Relaxed structures from a DFT study of these cases:
- F on N's site with added H near the interface of Si3N4 on the polar faces of GaN
- F on N's site near the interface of Si3N4 on the polar faces of GaN

They can include metastable forms and reference structures, such as a clean host or a free molecule. Learned potentials proposed many of the starting structures, and made any amorphous part.

A periodic cell (FGa75H22N145Si50, charge +3), relaxed in HSE06:
293
Lattice="11.4786 0 0 -0.4415 11.4701 0 -0.2932 -0.2245 23.9293" pbc="T T T"
H 7.18 10.3 0.009
N 10.157 1.231 0.425
N 0.028 6.62 0.527
N 9.183 4.398 0.677
N 6.129 4.978 0.748
N 6.992 1.965 0.825
N 3.84 2.715 0.822
N 0.761 3.566 0.821
N 10.542 9.631 0.817
N 4.309 11.089 0.761
N 3.066 5.76 0.876
N 8.297 7.348 0.917
N 5.269 8.068 0.874
N 2.162 8.856 0.855
N 1.68 0.428 1.003
N 7.402 10.398 0.99
Ga 8.736 2.5 1.225
Ga 0.372 1.704 1.33
Ga 1.783 7.003 1.31
Ga 10.125 7.811 1.298
Ga 9.206 10.983 1.257
Ga 6.527 0.271 1.435
Ga 3.415 0.911 1.419
Ga 5.688 3.177 1.385
Ga 2.58 4.068 1.444
Ga 10.946 4.865 1.388
Ga 7.839 5.547 1.43
Ga 4.761 6.253 1.39
Ga 3.94 9.337 1.448
Ga 0.839 10.165 1.403
Ga 6.997 8.613 1.536
N 0.318 1.773 3.317
N 8.791 2.501 3.267
N 10.96 4.825 3.324
N 1.695 7.049 3.313
N 10.092 7.817 3.297
N 9.191 10.953 3.261
N 6.531 0.193 3.4
N 3.516 0.959 3.379
N 5.654 3.262 3.36
N 2.567 3.984 3.399
N 7.868 5.534 3.364
N 4.818 6.314 3.377
N 3.942 9.362 3.375
N 7.005 8.613 3.453
N 0.814 10.111 3.509
Ga 1.706 0.555 3.829
Ga 10.434 9.631 3.847
Ga 7.008 1.996 3.933
Ga 2.209 8.774 3.917
Ga 10.076 1.24 3.978
Ga 3.915 2.739 4.016
Ga 0.797 3.519 3.984
Ga 9.205 4.257 3.958
Ga 6.097 5.02 4
Ga 3.037 5.777 3.951
Ga -0.039 6.574 3.958
Ga 8.316 7.308 3.964
Ga 5.239 8.073 4.04
Ga 7.441 10.431 3.992
Ga 4.351 11.155 4.041
Ga 0.838 10.156 5.801
N 1.7 0.505 5.881
N 7.004 1.98 5.922
N 9.213 4.268 5.925
N 3.02 5.797 5.935
N -0.053 6.564 5.948
N 8.323 7.331 5.949
N 2.169 8.832 5.903
N 10.491 9.63 5.893
N 10.093 1.206 5.96
N 3.9 2.737 5.974
N 0.807 3.502 5.95
N 6.11 5.027 5.952
N 5.224 8.095 5.985
N 7.463 10.411 5.963
N 4.34 11.151 5.993
Ga 10.095 7.838 6.321
Ga 7.872 5.525 6.539
Ga 6.557 0.21 6.592
Ga 3.451 0.961 6.605
Ga 0.376 1.723 6.607
Ga 8.753 2.484 6.569
Ga 5.67 3.235 6.577
Ga 2.578 4.014 6.587
Ga 10.973 4.76 6.569
Ga 4.784 6.294 6.581
Ga 1.726 7.074 6.568
Ga 6.989 8.634 6.557
Ga 3.899 9.375 6.605
Ga 9.212 10.911 6.615
H 0.575 10.117 7.88
N 8.747 2.503 8.528
N 5.661 3.228 8.532
N 10.984 4.775 8.529
N 7.872 5.548 8.484
N 4.793 6.292 8.536
N 1.72 7.102 8.519
F 10.087 7.795 8.476
N 6.989 8.642 8.512
N 3.865 9.36 8.548
N 6.545 0.188 8.561
N 3.442 0.961 8.568
N 0.385 1.708 8.595
N 2.572 4.017 8.553
N 9.214 10.894 8.597
N 0.774 10.131 8.87
Ga 9.195 4.293 9.143
Ga 5.199 8.089 9.149
Ga 10.064 1.277 9.212
Ga 6.98 1.977 9.196
Ga 3.902 2.751 9.22
Ga 6.101 4.989 9.163
Ga 3.043 5.781 9.204
Ga 0.103 6.436 9.205
Ga 8.103 7.281 9.181
Ga 7.422 10.409 9.23
Ga 4.317 11.142 9.193
Ga 0.846 3.487 9.252
Ga 2.168 8.825 9.303
Ga 1.747 0.519 9.352
Ga 10.529 10.037 9.624
N 8.358 7.39 11.024
N 10.055 1.237 11.147
N 9.198 4.347 11.053
N 6.143 4.989 11.104
N 3.001 5.808 11.14
N -0.066 6.65 11.053
N 5.249 8.052 11.076
N 4.273 11.093 11.123
N 6.989 1.969 11.154
N 3.896 2.76 11.168
N 0.824 3.532 11.236
N 2.153 8.833 11.227
N 7.43 10.404 11.186
N 1.715 0.438 11.301
N 10.531 9.784 11.484
Ga 6.463 0.173 11.74
Ga 8.762 2.572 11.716
Ga 10.953 4.857 11.688
Ga 7.867 5.612 11.746
Ga 4.798 6.253 11.724
Ga 6.99 8.601 11.737
Ga 5.663 3.219 11.799
Ga 10.089 7.895 11.775
Ga 3.948 9.288 11.8
Ga 3.498 0.976 11.897
Ga 0.341 1.722 11.884
Ga 2.609 4.052 11.942
Ga 1.69 7.051 11.863
Ga 9.067 11.055 12.018
Ga 0.98 10.121 12.117
H 0.18 1.51 13.415
H 3.713 1.113 13.467
N 6.116 0.032 13.567
N 8.947 2.952 13.556
N 10.805 5.192 13.596
N 8.091 5.768 13.637
N 5.02 6.091 13.605
N 9.995 7.797 13.643
N 6.987 8.259 13.597
N 2.951 4.281 13.802
N 1.397 7.134 13.755
N 4.067 8.676 13.758
N 5.581 3.132 13.873
N 9.034 0 13.973
H -0.013 4.524 14.031
N 1.584 9.815 13.988
H 6.549 3.389 14.096
Si 9.16 4.568 14.099
Si 8.4 7.406 14.177
Si 5.499 7.594 14.214
H 4.273 9.599 14.168
Si -0.216 6.826 14.294
Si 4.553 4.642 14.374
H 0.466 2.646 14.488
Si 2.392 8.329 14.513
H 9.333 10.985 14.541
Si 5.616 1.349 14.62
Si 8.843 1.739 14.748
Si 6.958 11.193 14.653
N 0.56 3.407 15.159
N 7.269 1.385 15.31
Si 2.183 3.913 15.284
Si 0.905 10.602 15.281
N 1.529 0.808 15.511
N 10.679 10.648 15.682
N 3.381 2.742 15.842
N 9.213 4.318 15.756
N 4.665 0.466 15.91
N 10.118 1.841 15.916
N 5.698 7.643 15.914
N 8.47 7.852 15.866
N 6.588 10.169 15.932
N -0.39 6.779 16.026
N 4.707 4.832 16.095
Si 10.63 3.462 16.191
N 2.811 8.037 16.183
Si -0.088 0.804 16.298
Si 3.03 1.183 16.285
H 9.033 5.09 16.383
N 1.954 5.258 16.405
Si 7.04 8.585 16.453
Si 9.806 7.577 16.914
Si 4.384 7.925 16.917
N 1.291 10.021 16.903
Si 5.275 10.864 16.935
Si 4.54 3.34 16.994
H 6.428 2.059 17.085
Si 3.447 5.394 17.213
Si 0.5 5.747 17.17
Si -0.363 10.193 17.308
N 4.247 9.575 17.528
N 11.081 4.213 17.626
Si 2.515 9.163 17.613
N 5.689 2.351 17.727
N 2.591 1.358 17.924
H 6.814 6.046 17.851
N 10.303 8.909 17.943
N -0.137 0.311 18.008
N 9.404 6.423 18.097
N 4.069 6.696 18.109
N 6.848 0.115 18.177
N 3.5 4.002 18.206
N 7.087 8.764 18.158
H 2.055 0.612 18.34
N 0.608 6.748 18.593
H 8.73 2.149 18.715
Si 7.933 5.987 18.807
Si 2.679 2.726 18.941
Si 7.373 10.358 18.882
N 9.658 2.207 19.121
Si 10.069 3.888 19.063
Si 5.904 1.27 19.158
N 8.364 4.423 19.348
N 2.117 8.843 19.338
Si 10.366 0.681 19.417
Si 10.572 6.511 19.382
N 8.982 10.669 19.498
Si 10.112 9.294 19.645
Si 6.507 8.118 19.721
Si 4.283 6.273 19.829
Si 1.611 7.262 19.939
N 4.985 -0.08 19.956
N 1.312 3.027 19.973
N 3.827 2.282 20.113
N 10.941 4.978 20.085
N 5.435 4.899 20.181
N 2.57 5.857 20.271
N 7.502 6.856 20.256
N 9.9 7.771 20.323
N 4.9 7.921 20.273
N 6.648 9.746 20.319
N 6.405 2.471 20.369
Si 7.114 4.039 20.434
N 2.145 0.313 20.499
Si 1.141 4.657 20.607
N -0.021 9.884 20.594
Si 1.723 10.058 20.576
Si 4.902 3.357 20.749
Si 3.777 0.723 20.792
Si 4.79 9.728 20.798
Si 1.137 1.593 21.044
N 10.996 0.93 21.133
H -0.377 10.7 21.103
Si 8.693 7.372 21.469
H 0.154 8.219 21.498
N 0.701 7.36 21.551
N 3.146 9.88 21.672
Si 7.273 10.086 21.911
N 8.373 0.278 22.137
N 7.363 4.297 22.174
N 0.786 4.824 22.32
N 8.21 8.739 22.339
H 7.558 0.837 22.404
N 4.515 3.631 22.406
N 9.544 6.022 22.363
N 5.542 10.14 22.403
N 4.073 0.934 22.471
Si 9.806 1.259 22.469
N 1.67 2.279 22.545
N 10.12 3.03 22.516
H 5.488 6.123 22.559
Si -0.169 6.223 22.613
Si 8.969 4.392 22.821
Si 5.784 4.722 22.917
Si 4.063 10.825 22.934
Si 3.428 2.405 23.024
Si 0.378 3.346 23.022
H 10.218 9.395 23.723
H 7.945 7.288 23.836
H 5.027 7.89 23.785
H 1.9 8.661 23.761

A periodic cell (FGa75H22N145Si50, charge +2, net moment 1 μB), relaxed in HSE06:
293
Lattice="11.4786 0 0 -0.4415 11.4701 0 -0.2932 -0.2245 23.9293" pbc="T T T"
H 7.18 10.312 0.004
N 10.158 1.23 0.425
N 0.028 6.617 0.523
N 9.183 4.394 0.672
N 6.129 4.974 0.747
N 6.992 1.962 0.819
N 3.841 2.711 0.822
N 0.763 3.561 0.818
N 2.163 8.855 0.844
N 10.541 9.629 0.808
N 4.309 11.087 0.762
N 3.068 5.755 0.863
N 8.296 7.345 0.911
N 5.266 8.066 0.869
N 1.681 0.424 0.964
N 7.402 10.4 0.986
Ga 8.736 2.497 1.232
Ga 0.379 1.696 1.332
Ga 1.788 7.003 1.305
Ga 10.125 7.811 1.298
Ga 9.208 10.98 1.261
Ga 6.527 0.271 1.441
Ga 3.407 0.906 1.422
Ga 5.689 3.173 1.39
Ga 2.581 4.067 1.446
Ga 10.946 4.859 1.386
Ga 7.839 5.543 1.428
Ga 4.76 6.25 1.392
Ga 3.937 9.335 1.45
Ga 0.839 10.165 1.402
Ga 6.994 8.613 1.526
N 0.325 1.762 3.314
N 8.793 2.498 3.266
N 10.96 4.814 3.313
N 1.703 7.051 3.3
N 10.093 7.813 3.288
N 9.194 10.949 3.258
N 6.53 0.192 3.4
N 3.508 0.954 3.38
N 5.653 3.256 3.361
N 2.568 3.983 3.398
N 7.867 5.526 3.355
N 4.819 6.311 3.374
N 6.999 8.614 3.438
N 3.938 9.361 3.374
N 0.814 10.108 3.478
Ga 1.703 0.539 3.855
Ga 7.01 1.993 3.944
Ga -0.032 6.564 3.943
Ga 2.199 8.78 3.919
Ga 10.442 9.629 3.853
Ga 10.079 1.236 3.983
Ga 3.913 2.734 4.021
Ga 0.799 3.512 3.987
Ga 9.206 4.256 3.964
Ga 6.098 5.017 4.005
Ga 3.038 5.777 3.956
Ga 8.308 7.304 3.951
Ga 5.238 8.072 4.04
Ga 7.442 10.427 3.995
Ga 4.349 11.153 4.047
N 1.697 0.493 5.89
N 7.007 1.978 5.926
N 0.81 3.495 5.949
N 9.215 4.268 5.927
N 3.023 5.794 5.934
N -0.039 6.546 5.906
N 8.307 7.324 5.911
N 2.169 8.828 5.899
N 10.487 9.619 5.885
Ga 0.833 10.143 5.865
N 10.096 1.204 5.955
N 3.9 2.731 5.975
N 6.109 5.023 5.952
N 5.224 8.094 5.982
N 7.463 10.409 5.957
N 4.339 11.151 5.995
Ga 10.091 7.808 6.284
Ga 6.561 0.205 6.601
Ga 3.45 0.957 6.622
Ga 0.374 1.72 6.623
Ga 8.759 2.482 6.583
Ga 5.672 3.232 6.586
Ga 2.579 4.012 6.594
Ga 10.979 4.76 6.577
Ga 7.872 5.529 6.551
Ga 4.785 6.293 6.588
Ga 1.721 7.068 6.568
Ga 6.995 8.629 6.558
Ga 3.901 9.373 6.612
Ga 9.211 10.911 6.637
H 0.533 10.163 7.914
F 10.023 7.44 8.243
N 8.755 2.507 8.536
N 5.663 3.23 8.536
N 10.998 4.763 8.536
N 7.862 5.555 8.495
N 4.791 6.296 8.539
N 1.715 7.106 8.517
N 6.992 8.643 8.509
N 6.544 0.189 8.564
N 3.437 0.965 8.578
N 0.393 1.716 8.6
N 2.577 4.023 8.556
N 3.864 9.361 8.551
N 9.219 10.928 8.594
N 0.768 10.159 8.896
Ga 9.198 4.298 9.142
Ga 10.079 1.254 9.223
Ga 6.989 1.978 9.196
Ga 3.902 2.752 9.223
Ga 6.106 4.996 9.166
Ga 3.037 5.792 9.204
Ga 0.082 6.455 9.204
Ga 8.149 7.306 9.187
Ga 5.206 8.094 9.15
Ga 7.448 10.415 9.224
Ga 4.315 11.146 9.195
Ga 0.846 3.49 9.255
Ga 2.145 8.844 9.296
Ga 1.727 0.509 9.374
Ga 10.456 9.785 9.599
N 8.35 7.384 11.046
N 9.197 4.355 11.057
N 6.141 4.994 11.108
N 3 5.819 11.143
N -0.068 6.652 11.063
N 5.25 8.06 11.079
N 4.278 11.101 11.127
N 10.058 1.261 11.157
N 6.99 1.974 11.157
N 3.9 2.772 11.173
N 0.827 3.542 11.242
N 2.147 8.847 11.229
N 7.442 10.412 11.187
N 1.733 0.464 11.327
N 10.552 9.837 11.56
Ga 6.475 0.172 11.735
Ga 8.765 2.58 11.716
Ga 10.951 4.867 11.687
Ga 7.866 5.618 11.749
Ga 4.799 6.261 11.72
Ga 6.995 8.61 11.736
Ga 5.667 3.227 11.795
Ga 10.094 7.94 11.76
Ga 3.941 9.293 11.792
Ga 3.511 0.988 11.898
Ga 0.343 1.732 11.891
Ga 2.607 4.063 11.937
Ga 1.684 7.065 11.858
Ga 9.096 11.065 12.01
Ga 0.959 10.143 12.119
H 0.173 1.539 13.425
H 3.781 1.143 13.476
N 6.114 0.023 13.563
N 8.938 2.956 13.563
N 10.801 5.191 13.602
N 8.08 5.765 13.648
N 5.016 6.095 13.606
N 9.991 7.788 13.642
N 6.986 8.264 13.602
N 2.95 4.281 13.805
N 1.396 7.137 13.758
N 4.068 8.675 13.76
N 5.58 3.137 13.872
N 9.025 0.014 13.982
H -0.016 4.523 14.031
N 1.601 9.822 13.999
H 6.547 3.389 14.1
Si 9.155 4.571 14.102
Si 8.4 7.405 14.172
Si 5.499 7.597 14.211
H 4.273 9.601 14.163
Si -0.22 6.827 14.288
Si 4.554 4.644 14.37
H 0.46 2.652 14.484
Si 2.393 8.333 14.511
H 9.323 10.991 14.538
Si 5.595 1.344 14.599
Si 8.831 1.739 14.749
Si 6.953 11.198 14.653
N 0.56 3.403 15.167
N 7.251 1.389 15.308
Si 2.182 3.912 15.283
Si 0.908 10.601 15.284
N 1.526 0.808 15.515
N 10.681 10.646 15.686
N 3.379 2.741 15.845
N 9.213 4.321 15.762
N 4.658 0.461 15.911
N 10.109 1.841 15.922
N 5.697 7.643 15.915
N 8.47 7.854 15.867
N 6.585 10.171 15.934
N -0.389 6.78 16.026
N 4.706 4.831 16.095
Si 10.626 3.461 16.19
N 2.81 8.036 16.188
Si -0.093 0.804 16.293
Si 3.027 1.181 16.287
H 9.042 5.1 16.384
N 1.954 5.256 16.409
Si 7.039 8.586 16.448
Si 9.807 7.579 16.91
Si 4.384 7.925 16.917
N 1.293 10.026 16.913
Si 5.271 10.864 16.931
Si 4.539 3.338 16.991
H 6.418 2.048 17.073
Si 3.448 5.393 17.212
Si 0.499 5.747 17.166
Si -0.362 10.194 17.309
N 4.249 9.574 17.533
N 11.079 4.213 17.627
Si 2.516 9.162 17.613
N 5.688 2.347 17.724
H 6.813 6.046 17.849
N 2.59 1.357 17.927
N 10.305 8.909 17.944
N -0.14 0.312 18.009
N 9.404 6.425 18.096
N 4.07 6.694 18.11
N 6.849 0.115 18.178
N 3.502 4.001 18.207
N 7.087 8.764 18.157
H 2.042 0.616 18.336
N 0.607 6.746 18.594
H 8.738 2.146 18.693
Si 7.933 5.987 18.803
Si 2.678 2.726 18.94
Si 7.373 10.356 18.88
N 9.654 2.207 19.126
Si 10.068 3.888 19.061
Si 5.907 1.27 19.154
N 8.362 4.423 19.345
N 2.118 8.84 19.341
Si 10.365 0.681 19.418
Si 10.572 6.51 19.38
N 8.982 10.668 19.501
Si 10.112 9.293 19.644
Si 6.506 8.118 19.718
Si 4.282 6.272 19.828
Si 1.61 7.26 19.939
N 4.985 -0.078 19.955
N 1.308 3.026 19.97
N 3.821 2.284 20.118
N 10.938 4.977 20.085
N 5.434 4.898 20.181
N 2.57 5.855 20.273
N 7.501 6.855 20.253
N 9.9 7.77 20.324
N 4.9 7.92 20.274
N 6.646 9.745 20.318
N 6.402 2.472 20.366
Si 7.113 4.038 20.432
N 2.144 0.311 20.5
Si 1.138 4.655 20.605
N -0.021 9.882 20.595
Si 1.723 10.056 20.576
Si 4.901 3.356 20.749
Si 3.777 0.723 20.791
Si 4.79 9.729 20.797
Si 1.137 1.592 21.043
N 10.996 0.929 21.133
H -0.377 10.7 21.104
Si 8.692 7.37 21.466
H 0.155 8.218 21.499
N 0.7 7.358 21.552
N 3.146 9.879 21.672
Si 7.272 10.084 21.91
N 8.373 0.275 22.139
N 7.363 4.294 22.171
N 0.784 4.822 22.318
N 8.208 8.736 22.334
H 7.562 0.829 22.431
N 4.516 3.629 22.406
N 9.543 6.019 22.359
N 5.541 10.14 22.401
N 4.074 0.932 22.47
Si 9.807 1.257 22.474
N 1.672 2.281 22.54
N 10.122 3.028 22.514
H 5.49 6.119 22.559
Si -0.171 6.221 22.615
Si 8.969 4.388 22.82
Si 5.784 4.717 22.919
Si 4.063 10.824 22.936
Si 3.429 2.403 23.025
Si 0.38 3.344 23.021
H 10.214 9.395 23.715
H 7.946 7.281 23.831
H 5.016 7.885 23.779
H 1.905 8.662 23.752

A periodic cell (FGa75H22N145Si50, charge +1), relaxed in HSE06:
293
Lattice="11.4786 0 0 -0.4415 11.4701 0 -0.2932 -0.2245 23.9293" pbc="T T T"
H 7.227 10.339 0.013
N 10.157 1.229 0.443
N 0.023 6.623 0.537
N 9.179 4.395 0.673
N 6.99 1.963 0.821
N 3.834 2.71 0.833
N 0.759 3.557 0.828
N 6.121 4.976 0.751
N 2.159 8.857 0.824
N 10.53 9.632 0.79
N 4.3 11.087 0.776
N 1.68 0.43 0.862
N 3.051 5.768 0.876
N 8.297 7.352 0.925
N 5.249 8.076 0.881
N 7.411 10.41 1.002
Ga 8.736 2.492 1.245
Ga 1.781 7.027 1.34
Ga 10.128 7.833 1.337
Ga 9.223 10.973 1.306
Ga 3.372 0.899 1.447
Ga 0.397 1.677 1.355
Ga 5.683 3.17 1.398
Ga 10.945 4.861 1.393
Ga 7.836 5.546 1.429
Ga 4.748 6.257 1.4
Ga 0.835 10.179 1.38
Ga 6.52 0.271 1.45
Ga 2.576 4.075 1.456
Ga 6.982 8.621 1.524
Ga 3.907 9.338 1.484
N 0.347 1.733 3.34
N 8.794 2.494 3.274
N 10.959 4.811 3.317
N 1.698 7.09 3.333
N 10.093 7.835 3.321
N 9.212 10.933 3.296
N 6.528 0.189 3.406
N 3.47 0.941 3.403
N 5.644 3.25 3.364
N 2.561 3.995 3.404
N 7.86 5.521 3.351
N 4.81 6.312 3.376
N 6.977 8.62 3.433
N 3.897 9.364 3.407
N 0.807 10.119 3.362
Ga 7.006 1.99 3.949
Ga 8.294 7.312 3.933
Ga 10.526 9.656 3.945
Ga 1.679 0.448 3.979
Ga 10.086 1.229 3.995
Ga 3.892 2.727 4.019
Ga 0.798 3.497 3.991
Ga 9.205 4.257 3.968
Ga 6.087 5.016 4.002
Ga 3.022 5.799 3.963
Ga -0.033 6.568 3.951
Ga 5.212 8.081 4.041
Ga 2.114 8.86 4.014
Ga 7.45 10.423 3.998
Ga 4.338 11.154 4.053
N 7.006 1.978 5.929
N 9.212 4.268 5.931
N 6.094 5.017 5.948
N 3.012 5.802 5.939
N -0.048 6.548 5.909
N 8.272 7.313 5.875
N 1.682 0.449 5.959
N 10.093 1.2 5.969
N 3.892 2.737 5.972
N 0.802 3.502 5.954
N 5.211 8.092 5.982
N 2.119 8.875 5.97
N 10.524 9.62 5.95
N 7.462 10.404 5.962
N 4.344 11.155 6.001
Ga 10.062 7.81 6.243
Ga 7.858 5.523 6.54
Ga 6.985 8.622 6.545
Ga 6.563 0.201 6.598
Ga 3.445 0.961 6.616
Ga 0.38 1.723 6.626
Ga 8.761 2.478 6.581
Ga 5.663 3.228 6.581
Ga 2.572 4.019 6.593
Ga 10.976 4.774 6.586
Ga 4.775 6.292 6.585
Ga 1.711 7.087 6.571
Ga 3.886 9.371 6.607
Ga 0.811 10.152 6.636
Ga 9.219 10.891 6.635
F 9.79 7.249 8.094
N 8.764 2.489 8.537
N 5.66 3.212 8.535
N 7.818 5.496 8.488
N 4.783 6.29 8.539
N 1.708 7.113 8.523
N 6.997 8.626 8.501
N 3.888 9.363 8.55
N 6.574 0.177 8.565
N 3.477 0.981 8.572
N 0.394 1.734 8.604
N 2.576 4.027 8.558
N 10.996 4.793 8.55
N 0.865 10.217 8.601
N 9.255 10.879 8.607
Ga 9.2 4.288 9.134
Ga 5.206 8.089 9.139
Ga 10.091 1.237 9.211
Ga 6.996 1.97 9.191
Ga 3.901 2.756 9.219
Ga 6.082 4.973 9.163
Ga 3.02 5.803 9.199
Ga 0.052 6.521 9.219
Ga 8.102 7.244 9.155
Ga 2.129 8.89 9.24
Ga 7.472 10.393 9.218
Ga 4.336 11.145 9.179
Ga 1.754 0.491 9.294
Ga 0.841 3.507 9.252
H 10.732 8.299 9.446
Ga 10.665 9.873 9.489
N 8.378 7.39 11.008
N 10.066 1.26 11.147
N 9.204 4.348 11.054
N 6.149 4.991 11.11
N 3.009 5.817 11.143
N -0.055 6.619 11.099
N 5.261 8.052 11.072
N 4.292 11.095 11.115
N 6.997 1.967 11.157
N 3.907 2.774 11.172
N 0.836 3.534 11.244
N 2.143 8.848 11.194
N 7.453 10.403 11.181
N 1.743 0.449 11.273
N 10.58 9.84 11.485
Ga 6.485 0.163 11.727
Ga 8.773 2.574 11.708
Ga 10.961 4.85 11.691
Ga 7.884 5.621 11.731
Ga 4.805 6.255 11.714
Ga 10.124 7.947 11.738
Ga 7.009 8.6 11.717
Ga 5.674 3.223 11.79
Ga 1.692 7.065 11.844
Ga 3.941 9.286 11.758
Ga 3.513 0.98 11.868
Ga 0.363 1.717 11.859
Ga 2.612 4.061 11.931
Ga 9.123 11.05 11.965
Ga 0.97 10.143 12.089
H 0.213 1.515 13.399
H 3.773 1.128 13.452
N 6.117 0.018 13.558
N 8.945 2.955 13.558
N 10.802 5.192 13.608
N 8.091 5.771 13.634
N 5.021 6.092 13.604
N 9.997 7.804 13.627
N 6.99 8.262 13.589
N 4.068 8.672 13.744
N 2.95 4.282 13.804
N 1.401 7.142 13.752
N 5.58 3.133 13.874
N 9.03 0.01 13.966
H -0.016 4.527 14.04
N 1.599 9.825 13.988
H 6.548 3.385 14.101
Si 9.158 4.571 14.096
H 4.276 9.604 14.133
Si 8.407 7.411 14.159
Si 5.501 7.598 14.2
Si -0.217 6.834 14.276
Si 4.554 4.643 14.367
H 0.461 2.648 14.478
Si 2.396 8.337 14.5
H 9.327 10.988 14.521
Si 5.602 1.339 14.593
Si 6.96 11.193 14.642
Si 8.837 1.732 14.736
N 0.56 3.397 15.165
N 7.258 1.384 15.3
Si 2.181 3.91 15.279
Si 0.908 10.599 15.277
N 1.527 0.805 15.516
N 10.682 10.644 15.685
N 3.376 2.74 15.845
N 9.208 4.319 15.758
N 4.661 0.462 15.907
N 10.109 1.837 15.918
N 5.699 7.646 15.907
N 8.471 7.856 15.859
N 6.59 10.172 15.93
N -0.39 6.783 16.019
N 4.704 4.83 16.094
Si 10.623 3.458 16.184
N 2.813 8.037 16.18
Si -0.093 0.802 16.292
Si 3.027 1.18 16.285
H 9.045 5.1 16.378
N 1.951 5.255 16.406
Si 7.041 8.587 16.444
Si 9.807 7.579 16.905
Si 4.385 7.925 16.909
N 1.293 10.023 16.908
Si 5.274 10.864 16.926
Si 4.536 3.339 16.99
H 6.415 2.048 17.072
Si 3.445 5.393 17.21
Si 0.495 5.748 17.162
Si -0.36 10.193 17.308
N 4.251 9.574 17.528
N 11.074 4.213 17.621
Si 2.518 9.159 17.609
N 5.686 2.348 17.722
H 6.813 6.044 17.843
N 2.591 1.356 17.926
N 10.303 8.909 17.941
N -0.14 0.31 18.009
N 9.402 6.426 18.092
N 4.068 6.695 18.106
N 6.845 0.116 18.177
N 3.499 4.001 18.205
N 7.085 8.764 18.154
H 2.049 0.614 18.339
N 0.605 6.746 18.591
H 8.736 2.143 18.698
Si 7.931 5.986 18.8
Si 2.677 2.725 18.942
Si 7.369 10.357 18.881
N 9.656 2.205 19.122
Si 10.066 3.887 19.058
Si 5.9 1.272 19.155
N 8.36 4.422 19.342
N 2.115 8.84 19.338
Si 10.366 0.68 19.423
Si 10.569 6.51 19.379
N 8.979 10.669 19.499
Si 10.109 9.293 19.642
Si 6.503 8.118 19.718
Si 4.279 6.272 19.827
Si 1.606 7.26 19.94
N 4.981 -0.078 19.955
N 1.307 3.026 19.97
N 3.825 2.281 20.114
N 10.935 4.976 20.081
N 5.429 4.896 20.179
N 7.498 6.853 20.249
N 2.566 5.856 20.272
N 9.895 7.769 20.32
N 4.897 7.919 20.272
N 6.642 9.746 20.318
N 6.402 2.473 20.365
Si 7.111 4.04 20.435
N 2.142 0.312 20.501
Si 1.131 4.653 20.613
N -0.023 9.883 20.589
Si 1.721 10.057 20.577
Si 3.776 0.722 20.798
Si 4.899 3.355 20.755
Si 4.785 9.732 20.802
Si 1.135 1.593 21.049
N 10.994 0.927 21.138
H -0.38 10.696 21.104
Si 8.69 7.365 21.468
H 0.151 8.216 21.5
N 0.695 7.356 21.55
N 3.142 9.881 21.671
Si 7.265 10.082 21.914
N 8.373 0.269 22.149
N 7.36 4.296 22.171
N 0.774 4.822 22.322
N 8.199 8.731 22.328
N 4.513 3.625 22.41
N 9.542 6.017 22.359
N 5.534 10.14 22.402
H 7.566 0.818 22.461
N 4.075 0.931 22.474
Si 9.808 1.249 22.497
N 1.675 2.293 22.535
N 10.121 3.023 22.519
H 5.484 6.114 22.557
Si -0.172 6.225 22.634
Si 8.967 4.385 22.827
Si 5.78 4.715 22.927
Si 3.424 2.398 23.039
Si 0.378 3.342 23.034
Si 4.055 10.822 22.952
H 1.925 8.642 23.733
H 10.164 9.388 23.7
H 7.963 7.288 23.844
H 4.984 7.904 23.792
